DFT results

Calculations on an O atom (bonded to 2 In and 1 Ga; 3.06 Å from the defect) at an O vacancy (charge 0; the missing O was bonded to 1 In and 2 Ga; nearest metals Ga at 1.6 Å, Ga at 1.8 Å, In at 2.3 Å, Zn at 2.9 Å and Zn at 3.0 Å) in InGaZnO4 in the amorphous phase with r²SCAN (remark: not checked against measurements; a learned potential made the glass; with the core hole its sign may differ) yield an initial-state chemical shift of the O 1s binding energy from its mean in the defect-free film of -0.48 eV and an initial-state oxygen 1s core-electron binding energy minus that of the same atom without the defect of 0.10 eV. With HSE06 on r²SCAN geometries, we obtain for an O atom (bonded to 3 Zn; 2.79 Å from the defect) at an O vacancy holding one H (charge +1; as H on metal; the missing O was bonded to 1 Ga and 3 Zn; nearest metals Ga at 1.7 Å, Zn at 2.1 Å, Zn at 2.4 Å, Zn at 2.8 Å and Zn at 3.3 Å) in amorphous In-Ga-Zn-O (In:Ga:Zn = 1:3:6) (remark: such values missed their lab check; a learned potential made the glass) a nuclear quadrupole coupling constant C_Q of ¹⁷O of 4.52 MHz. Calculations on gaseous Ge(allyl)2 (name: bis(allyl)germanium) with r²SCAN-D4//ωB97X-D3(BJ) (remark: not checked against measurements) yield a vertical IE of 7.68 eV, an ionization energy (adiabatic) of 7.23 eV, an AEA (anion rearranges) of 0.59 eV and a VDE of the anion after isomerisation of 1.29 eV. Calculations on interstitial O in MgO (space group Fm-3m) (charge -2, atom: O with 4 Mg at 1.83 Å and 4 O at 2.31 Å, part of the defect) with r²SCAN yield an O Bader charge q (ground state) of -1.54 e and a change in O Bader charge relative to the perfect crystal of 0.13 e. Calculations on an O atom (bonded to 2 In and 2 Zn; 2.55 Å from the defect) at an O vacancy holding one H (charge -1; as H on metal; the missing O was bonded to 3 In and 1 Zn; nearest metals Zn at 1.7 Å, In at 2.1 Å, In at 2.4 Å, In at 2.5 Å and In at 3.5 Å) in amorphous In-Ga-Zn-O (In:Ga:Zn = 3:1:2) with r²SCAN (remark: such values missed their lab check; a learned potential made the glass; it may ionize in a larger cell; metals trap two of the electrons, and in HSE06 such forms are almost never as stable as charge +1) yield a nuclear quadrupole coupling constant C_Q of ¹⁷O of 3.53 MHz and an asymmetry parameter of the nuclear quadrupole interaction of 0.56. Calculations on BuNH2 adsorbed on hydroxylated monoclinic HfO2(-111), with 2.3 terminal OH and 2.3 bridging OH per nm² (coverage 0.76 per nm², intact) with RPBE-D3//r²SCAN+rVV10 (remark: not checked against measurements) yield a ΔE_ads (negative means binding) of -1.55 eV. Calculations on the reaction O-H* + MoCl5 → O-MoCl4* + HCl at a full inhibitor layer of (dimethylamino)dimethyl(octyl)silane (bound by SiMe2(nOct)(NMe2) + H* → SiC10H23* + C2H7N; 2.7 per nm²), less one molecule per cell, on amorphous Al2O3 with 7.2 OH per 100 Å² of surface (1.11 nm² cell, gas at 10 Pa) with transition-state theory on rev-vdW-DF2//r²SCAN+rVV10 (remark: not checked against measurements; energies may be too low, as the slab itself rearranged; one patch of a glass that a learned potential made; the slab has a lower form; with estimated vibrations) yield an activation energy for reaction out of the adsorbed state from the Arrhenius equation at 400 °C of 0.79 eV, a log10 of the rate constant from the adsorbed state in s⁻¹ at 400 °C of 5.1, a log10 of the reverse rate constant in s⁻¹ at 400 °C of 9.3 and a log10 γ (γ = reaction probability per collision) at 400 °C of -6.9. Calculations on an O atom (neighbours Ga at 1.88 Å (which has 5 O), In at 2.09 Å (5 O), In at 2.23 Å (6 O)) in amorphous In-Ga-Zn oxide (In:Ga:Zn = 2:2:1) (defect-free, quenched sample 1) with r²SCAN ΔSCF (remark: not checked against measurements; a learned potential made the glass) yield a ΔEB(O 1s) with respect to the pristine-film O average of -0.43 eV. With r²SCAN+rVV10, we obtain for tetragonal (P42/nmc) HfO2 with Al on 12.5% of the cation sites and compensating vacancies on 3.12% of the O sites, with the dopants filling adjacent cation planes in turn, normal to the polar phase's a axis (stress-free, Hf28Al4O62 cell) (remark: not checked against measurements; the tetragonal cell is distorted, and is tetragonal only on average) a min(apc, bpc, cpc) of 5.010 angstrom, a length of the middle pseudocubic axis of 5.055 angstrom and a longest pseudocubic lattice parameter of 5.131 angstrom. With r²SCAN+rVV10//rev-vdW-DF2, we obtain for SiCl2I2 on tetragonal WSi2(112) with Si termination (remark: the same calculation in rev-vdW-DF2 missed its lab check; an adsorbate has partly split) a binding energy to the surface (negative if bound) of -1.61 eV and a formation energy referenced to gas-phase HCl, SiH4, HI and H2 of -4.59 eV. With rev-vdW-DF2, we obtain for the step IrCl* + H* → Ir* + HCl* on the Al/Ir-terminated IrAl(110) surface a d(Ir–Cl) at the transition state for the bond being cleaved of 4.14 angstrom, a TS Cl···H distance (bond formation) of 1.30 angstrom, a rigid-slab imaginary frequency at the first-order saddle point, given as a positive number of 61 cm⁻¹, a Bader charge on the adsorbate in the transition state (net) of -1.13 e and a ΔZPE‡ (forward) of 0.00 eV. With HSE, we obtain for the point defect V_B in cubic AsB (net spin 2 μB at charge -1 and 1 μB at charge -2) (remark: the spin is unsure; the carrier changes its orbital on the way; from an extrapolated curve; such barriers missed their lab check, and real ones can be far lower) a classical thermal barrier for electron capture from the 1D configuration-coordinate model, starting charge state -1 of 1.10 eV. Calculations on Si-terminated PtSi(011) slab (axes b < a < c) carrying adsorbed SiCl3CH3 with detailed balance with unit sticking on rev-vdW-DF2 (remark: this method missed its lab check on binding energies) yield a log10 k_des (s⁻¹) at 200 °C of 12.4, a log10 k_des (s⁻¹) at 300 °C of 12.9 and a log10 k_des (s⁻¹) at 400 °C of 13.3. Calculations on polar orthorhombic ZrO2 whose cation sites are 6.25% Al and 6.25% Sc, with 3.12% of the O sites vacant to compensate (stress-free, one quasi-random Zr28Al2Sc2O62 cell, single domain, axis 1 the long one and 3 along the polarization as counted from fluorite) with r²SCAN (remark: not checked against measurements; the polar phase is strongly distorted; a more distorted form of the stress-free polar phase is lower) yield a piezoelectric modulus d33 of -4.8 pm/V, a piezoelectric modulus d31 of -0.1 pm/V, a piezoelectric modulus d32 of -2.6 pm/V, a piezoelectric modulus d15 of -0.6 pm/V, a piezoelectric modulus d24 of 13.2 pm/V and an effective d33,f of a film clamped by its substrate, along c of -5.66 pm/V. Calculations on ion-pair production in the gas phase (e + RuHF2 → RuHF⁺ + F⁻ + e) with CCSD(T)//ωB97X-D3(BJ) (remark: not checked against measurements) yield a thermodynamic threshold (T = 0 K) of 10.43 eV. Calculations on the reaction HCl(g) → HCl(surface, split or whole) on initially bare monoclinic ZrO2(-111), after adsorbing 5.3 HCl per nm² (1.33 nm² cell) with rev-vdW-DF2//r²SCAN+rVV10 (remark: not checked against measurements; a rebuilt layer, which a real surface needn't reach) yield a ΔEr averaged over coverage from 0 to this value of -1.49 eV and an interval-averaged reaction energy (coverage from 3.0/nm² to the current coverage) of -1.22 eV. Calculations on a Ga atom (bonded to 6 O at 1.91 to 2.12 Å) in amorphous In-Ga oxide (In:Ga = 1:1) (defect-free, quenched sample 2) with LAK on r²SCAN geometries (remark: such values missed their lab check; a learned potential made the glass) yield a ⁷¹Ga NMR quadrupolar coupling parameter C_Q of 7.6 MHz. With B3LYP-D4/C-PCM, we obtain for the first transition state in the aqueous cleavage of the Zr-N bond of Zr(OH)3-NHZr(OH)3 (a cluster model of the oxidised surface of a nitride of Zr) by HF with H3O⁺ (3 further explicit waters, etchant at 1 mol/L, its parts already together, a path on which the metal first binds the new group; at this point: Zr-F forms) an interatomic distance r(Zr-N) for the bond to the departing group of 2.252 angstrom, an abs(ν_imag) of 116 cm⁻¹, a forming Zr–F bond distance of 2.925 angstrom and a ∠(incoming group···central atom–leaving group) of 101 deg. Calculations on diffusion of interstitial Cu in 4H-CSi (path: the lowest for long-range travel, charge +1) with r²SCAN (remark: a rival form or path lies close; not checked against measurements) yield a minimum eigenvalue of ΔPij = Pij(saddle) − ⟨Pij(ground state)⟩, averaged over orientations, P being the elastic dipole tensor (positive for expansion) of -2.9 eV, a ΔP2 (ΔP1 ≤ ΔP2 ≤ ΔP3), principal values of the saddle-point elastic dipole minus the orientation-averaged ground-state dipole, positive = expansive of 4.9 eV and a ΔP_max, largest principal elastic dipole of the transition state after subtracting the orientation-averaged ground-state dipole (positive for dilatation of the crystal) of 6.2 eV. With RPBE//rev-vdW-DF2, we obtain for the reaction Ru(C2H5)Cp(CO)2* → Ru(cyclo[CCHCHCHCH])(C2H5)(CO)2* + H* on Ru(0001) precovered with 1.3 (Cp) per nm² (1.59 nm² cell) an activation energy (Ea) relative to the adsorbed reactant state of 0.47 eV, an energy of the activated complex relative to the reactant in the gas phase of 0.26 eV and a transition-state energy relative to that on the clean surface, both referenced to the gas phase of 0.12 eV. Calculations on an adlayer of C6H6 on Mo(111) (1.2 nm² cell) with rev-vdW-DF2 (remark: not checked against measurements) yield a coverage-averaged adsorption energy at 0.8/nm², per adsorbate, negative when stable of -1.95 eV, a coverage-averaged adsorption energy at 1.7/nm², per adsorbate, negative when stable of -1.86 eV, a coverage-averaged adsorption energy at 2.5/nm², per adsorbate, negative when stable of -1.73 eV and a coverage-averaged adsorption energy at 3.3/nm², per adsorbate, negative when stable of -1.45 eV. Calculations on an O atom (bonded to 4 Hf at 2.09 to 2.55 Å and 1 Ti at 2.42 Å; 2.4 Å into the amorphous HfO2 from the electrode's outer plane) in a stack of amorphous HfO2 film with Ti3AlC(001) top and bottom electrodes with r²SCAN ΔSCF (remark: atoms' shifts narrowly missed their lab check; one small model of the interface; the stack's own moments are left out; the shift's zero is unsure by a few tenths of an eV) yield an O 1s peak shift toward higher binding energy from the average position in a-HfO2 at 3 to 5.5 Å from the metal surface of 0.75 eV. Calculations on Ru(cyclo[CCHCHCHCHCH]) adsorbed on Al-terminated RuAl(100) with optB88-vdW//rev-vdW-DF2 (remark: the same calculation in rev-vdW-DF2 missed its lab check) yield a formation energy referenced to solid Ru and gas-phase CH4 and H2 of 6.68 eV. With r²SCAN ΔSCF, we obtain for an O atom (neighbours Ga at 1.90 Å (which has 4 O), In at 2.15 Å (5 O), In at 2.26 Å (5 O), In at 2.30 Å (6 O); 3.95 Å from the defect) at an O vacancy holding one H (charge +1; as H on metal; the missing O was bonded to 2 In, 1 Ga and 1 Zn; nearest metals In at 2.1 Å, Ga at 2.1 Å, In at 2.2 Å, Zn at 2.4 Å and Zn at 3.4 Å) in amorphous In-Ga-Zn-O (In:Ga:Zn = 4:1:1) (remark: not checked against measurements; a learned potential made the glass; without the cell's charged background, about 0.2 eV higher per unit of positive charge) a ΔEB(O 1s) with respect to the pristine-film O average of 0.67 eV.